Simulation summary

Compound  Symmetry  System  Method  Density of states N(E) averaged over approximately E<sub>F</sub> ± 0.4 eV [states/eV per atom]  Spin polarisation near the Fermi level [%]  net spin magnetisation per cell [μ_B]  Maximum spin magnetic moment on a single atom [μ_B]
IrCoAl<sub>2</sub>  No. 123  neutral Ir-on-Co antisite, 32-atom cell  DFT (PBEsol)  0.299  12.04  1.557  0.285